Computed values

PBEsol on HSE06 geometries gives the Hf–Y complex (Hf_Al–Y_Al) in w-AlN (charge 0, spin 1/2, about C1 symmetry, nucleus: Al with 4 N at 1.85 to 1.92 Å, 3.07 Å from the atom with the most spin) (remark: the isotropic part lacks core polarization) an isotropic ²⁷Al hyperfine coupling a of 17.5 MHz and an axial ²⁷Al hyperfine coupling b (A∥ = a + 2b) of 5.33 MHz.
r2SCAN meta-GGA gives an O atom (neighbours Ga at 1.90 Å (which has 4 O), In at 2.11 Å (5 O), In at 2.21 Å (6 O), Zn at 2.25 Å (5 O); 3.72 Å from the defect) at an O vacancy (charge 0; the missing O was bonded to 2 In, 1 Ga and 1 Zn; nearest metals Ga at 2.2 Å, Zn at 2.2 Å, In at 2.3 Å, In at 2.6 Å and In at 3.0 Å) in amorphous multicomponent oxide with In, Ga and Zn cations in a mole ratio of 2:1:1 (remark: not checked against measurements; a learned potential made the glass; includes a lasting rearrangement of the glass; with the core hole its sign may differ) an initial-state O 1s binding-energy shift (relative to its element's mean in the defect-free film) of 0.75 eV and an initial-state O 1s binding-energy shift (relative to the same atom without the defect) of 0.96 eV.
rev-vdW-DF2 on r²SCAN+rVV10 geometries predicts that one Zr atom on free-standing monolayer 1H-WS2 with two neighbouring S vacancies in the upper face (remark: the same calculation in r2SCAN+rVV10 missed its lab check) has a binding energy (at its deepest site, against the free atom, positive if bound) of 6.68 eV, an energy relative to the free atom (at the transition state for passing through) of -1.94 eV, an energy relative to an adatom on the pristine sheet (at its deepest site) of -4.18 eV and an energy relative to an adatom on the pristine sheet (at the transition state for passing through) of 0.56 eV.
r²SCAN+rVV10 gives the reaction Si-C + HCl → Si-Cl + H-C of one molecule with one Si-C bond in amorphous Si42C10O64 cell representing H-free SiOC with 9 at.% C (r(Si–C) = 1.88 Å, one bond chosen for a low product energy, attacked SiO_3C_1, leaving CSi_4, angles to the bond 108°, 110°, 128°) (remark: not checked against measurements; the glass is a bond-switching model) an energy of the molecule beside the bond before it reacts (relative to the free gas and the empty glass) of -0.42 eV.
HSE06 on r²SCAN+rVV10 geometries predicts that Y-doped polar orthorhombic HfO2 (Pca2₁) with Y on 6.25% of cation sites and charge-compensating vacancies on 1.56% of O sites ((001) thin film, in-plane biaxial strain +1%, one Hf30Y2O63 quasirandom supercell, homogeneous ferroelectric switching along the Pbcm path in which O²⁻ penetrates the cation planes) has a calculated band gap (at the transition state) of 4.82 eV.
rev-vdW-DF2 predicts that CHNH adsorbed on Al/Cu-terminated θ-CuAl2(101) has a shortest bond from adsorbate C to surface Al of 2.01 Å, a shortest bond from adsorbate C to surface Cu of 2.15 Å, a shortest bond from adsorbate N to surface Al of 1.91 Å, a shortest bond from adsorbate N to surface Cu of 2.33 Å, a C-H bond length within the adsorbate of 1.10 Å and a C-N bond length within the adsorbate of 1.37 Å.
LAK with a full core hole on r²SCAN geometries predicts that an O atom (neighbours Ga at 1.85 Å (which has 4 O), In at 2.11 Å (5 O), In at 2.13 Å (5 O); 2.42 Å from the defect) at an O vacancy (charge +2; the missing O was bonded to 1 In, 1 Ga and 2 Zn; nearest metals Ga at 2.2 Å, In at 2.4 Å, Zn at 2.7 Å, Zn at 2.9 Å and Ga at 3.3 Å) in a-InGaZnO4 obtained at a quenching rate of 270 K ps⁻¹ (remark: such values missed their lab check; a learned potential made the glass) has a shift of the onset of the O K-edge absorption (relative to the same atom without the defect) of 0.30 eV and a shift of the centroid of the O K-edge absorption (relative to the same atom without the defect) of -0.58 eV.
HSE06 hybrid DFT gives a Si dangling bond (backed by two Si and one Ge) with N in place of the Si near the interface of HfO2/SiO2 on Si0.5Ge0.5(001) strained to Si (0.6 Å into the Si0.5Ge0.5 from interface 1, its upper (001) face against SiO2) (remark: one site in one model; not checked against measurements) a passivation reaction energy (negative if exothermic) exchanging atoms with N2 molecules and Si (Fermi level at mid-gap of Si0.5Ge0.5) of -0.01 eV.
r2SCAN meta-GGA gives the bound Cl–vacancy pair, with the vacancy on the N site, in Nb2N (P-31m, No. 162) (lowest-energy N site, Cl coordinated to 6 Nb) a vibrational energy ħω of Cl in the fixed host (lowest of three modes) of 45 meV, a vibrational energy ħω of Cl in the fixed host (middle of three modes) of 45 meV and a vibrational energy ħω of Cl in the fixed host (highest of three modes) of 45 meV.
HSE06 hybrid DFT predicts that an Al dangling bond (backed by three N) with added O near the interface of Si3N4 on the polar faces of Al0.25Ga0.75N (0.7 Å into the Al0.25Ga0.75N from interface 1, the metal face, (0001), of Al0.25Ga0.75N against Si3N4) (remark: one site in one model; shallow levels aren't counted; a lower structure may be missing; the passivant also bonds to other atoms; the defect moves or rebonds away from this site) has a stable charge across the gap of Al0.25Ga0.75N of -1 e.
ωB97M-V//ωB97X-D3(BJ) gives the gas-phase silylation Al(N(CH3)2)3 + Si2H6 → Al(N(CH3)2)2(SiH3) + SiH3N(CH3)2 (remark: not checked against measurements) a reaction enthalpy at 298 K of 27.2 kJ/mol, a Gibbs energy of reaction at 100 °C and 1 bar of 13.5 kJ/mol, a Gibbs energy of reaction at 200 °C and 1 bar of 10.3 kJ/mol, a Gibbs energy of reaction at 300 °C and 1 bar of 7.1 kJ/mol and a Gibbs energy of reaction at 400 °C and 1 bar of 4.1 kJ/mol.
RPBE on rescaled r²SCAN geometries gives (100) cleavage through a layer of substitutional Te on Mo sites in Mo (Im-3m, No. 229) (2.52 Te atoms/nm² (1 per 4 primitive surface cells), charge-neutral supercell, cleaved between atomic layers 1.58 Å apart) (remark: not checked against measurements; may be of another magnetic state) a relaxed work of separation (both faces together) of 4.59 J/m².
PBEsol ΔSCF on r²SCAN+rVV10 geometries predicts that a surface Si atom (bonded to 3 Si, and to Cl of the adsorbate; 2.7 Å below the adsorbate-free surface's top heavy atom) beside reacted ClF3 (split into Cl (on Si), 2 × F (on Si) and Cl2FSi (with Cl2Si from the slab, with no bond to the surface)) on Cl-capped Si(111) with Cl bonded 1:1 to the top-layer Si atoms (at a coverage of 0.87/nm²) (remark: other products may be lower) has a core-level Si 2p3/2 binding energy (from the vacuum level of the adsorbate-free surface, calibrated to one measured line) of 105.77 eV and a core-level Si 2p3/2 binding-energy shift (relative to the substrate's own line) of 0.64 eV.
TASK on r²SCAN+rVV10 geometries gives ferroelectric orthorhombic (Pca2_1) Hf0.5Zr0.5O2(001) sandwiched between short-circuited Si-terminated CoSi2(001) electrodes (8 cation planes thick, ordered alloy, fluorite-type CoSi2 strained to fit the film, abrupt single-domain model, polarization counted from cubic fluorite, with 1/2 H added for each outermost cation at its top interface) (remark: not checked against measurements; the electrode is strained by up to 5.1%; such voltages were far off in lab checks, mostly with the wrong sign) a built-in voltage (top electron barrier minus bottom, at zero displacement field) of -0.36 V.
r²SCAN ΔSCF gives the Si–Sr complex (Si_Hf–Sr_Hf) in HfZrO4 (Pc, No. 7) (polar orthorhombic phase, Hf and Zr in alternate (001) planes, charge -2, atom: Si with 4 O at 1.66 to 1.72 Å, part of the defect) (remark: such values missed their lab check; the frozen core may make Si's shifts 10 to 20% too large) a core-level Si 2p binding-energy shift (relative to Si on Hf's site at charge 0) of -0.42 eV, an initial-state part of the Si 2p shift (relative to Si on Hf's site at charge 0) of -0.33 eV and a final-state (screening) part of the Si 2p shift (relative to Si on Hf's site at charge 0) of -0.09 eV.
ωB97X-D3(BJ) predicts that the transition state of the gas-phase protolysis SiH3N(CH3)2 + CH3C(O)OH → SiH2(N(CH3)2)(OC(CH3)(O)) + H2 (S = 0 pathway) has a magnitude of the imaginary frequency of 738 cm-1 and a total Hirshfeld charge on the first reactant's atoms of -0.11 e.
HSE06 on r²SCAN geometries gives an O atom (bonded to 3 In; 3.04 Å from the defect) at an O vacancy with one H 3.1 Å away (charge -1; as H on metal; the missing O was bonded to 4 In; the metals nearest to the vacant site are In at 1.7 Å, In at 1.9 Å, In at 2.2 Å, In at 3.1 Å and In at 3.7 Å) in amorphous multicomponent oxide with In, Ga and Zn cations in a mole ratio of 10:1:1 (remark: such values missed their lab check; a learned potential made the glass; it may ionize in a larger cell; metals trap two of the electrons, and in HSE06 such forms are almost never as stable as charge +1) a quadrupole coupling C_Q of ¹⁷O of -4.38 MHz.
r²SCAN+rVV10 gives the etch step (*O)2SiF2 + HF(g) → (*O)SiF3 + *OH (HF breaking the Si-O back bond, with a neighbouring group of the surface as the proton's relay; once the site has reacted with 1 HF) on α-quartz SiO2(10-10) with 7.6 vicinal silanols per nm² (1.31 nm² cell) a change in the cell's outward dipole (with the products adsorbed, from the surface before the step) of 0.03 e Å.
PBEsol on HSE06 geometries predicts that the Li–N complex (Li_Ga–N_O) in β-Ga2O3 (charge 0, spin 1/2, on the O site with 3 Ga at a mean 1.91 Å and the Ga site with 6 O at a mean 2.00 Å, about C1 symmetry, nucleus: Ga with 4 O at 1.80 to 1.96 Å, 2.78 Å from the atom with the most spin) has a quadrupole coupling eQVzz/h of ⁶⁹Ga of 42.9 MHz and a net spin on the atom (in its Voronoi cell) of 0.001 electrons.
r²SCAN+rVV10//rev-vdW-DF2 predicts that TaF5* → TaF4* + F* on I-precovered, Si-terminated TaSi2(10-12) (6.5 I/nm²) (in-plane cell area 1.53 nm²) (remark: the same calculation in rev-vdW-DF2 missed its lab check on clean surfaces' barriers; the search may have missed a lower arrangement of the layer; it binds differently on the clean surface) has an energy of the transition state less that on the clean surface, both relative to the gas of 1.48 eV.
HSE06 + one-dimensional multiphonon theory gives the Nb–Si complex (Nb_Hf–Si_Hf) in monoclinic HfO2 (P21/c, No. 14) (net spin moment: 2 μB for charge -1, 1 μB for charge -2, metastable defect configuration for charge -2) (remark: such values missed their lab check badly, and real capture can be far faster) a direct multiphonon capture cross-section at 300 K (electron capture at charge -1) of 3e-17 cm², a direct multiphonon capture cross-section at 150 K (electron capture at charge -1) of 3.3e-18 cm², a direct multiphonon capture cross-section at 450 K (electron capture at charge -1) of 8.8e-17 cm², a direct multiphonon capture coefficient at 300 K (electron capture at charge -1) of 2.8e-10 cm³/s and an activation energy of the capture cross-section near 300 K (electron capture at charge -1) of 0.08 eV.
HSE06-D3(BJ)//r²SCAN+rVV10 predicts that the etch step *TiF + *O + HF(g) + HF(g) → *TiF-F + *O-H + HF(g) (HF splitting its H-F bond over TiF and O, with a second HF as the proton's relay) on fluorinated anatase TiO2(001) carrying 4.7 atop F per square nanometre (surface area of 1.28 nm² per cell) (remark: not checked against measurements; a higher saddle may lie on the way; the saddle covers only a later part of the step; the saddle covers only part of the step) has a reverse barrier (from an intermediate) of 0.80 eV.
ωB97M-V/SMD//B3LYP-D4 with no outer waters predicts that the aqueous ligand exchange [V(H2O)6]³⁺ + C2H6O7P2²⁻ → [V(C2H6O7P2)(H2O)4]⁺ + 2 H2O (ligand, in any protonation state: 1-hydroxyethane-1,1-diphosphonate) (remark: this method missed its lab check; the method's mean absolute error on like measurements is 9.3 log units) has a log10 of the binding constant at 25 °C of 25.1 and a standard Gibbs energy of reaction at 25 °C of -143.5 kJ/mol.
LC-ωPBE-D3(BJ)/SMD//B3LYP-D4 with no outer waters predicts that the uptake of one C6H13NO4 molecule by [Zr(OH)4(H2O)2](aq) to produce [Zr(C6H10NO4)(OH)(H2O)2](aq) with loss of 3 H2O (ligand, in any protonation state: bicinate) (remark: not checked against measurements, and ωB97M-V/SMD's mean absolute error on binding constants is 9.3 log units) has a log10 of the equilibrium constant at 25 °C of 9.4.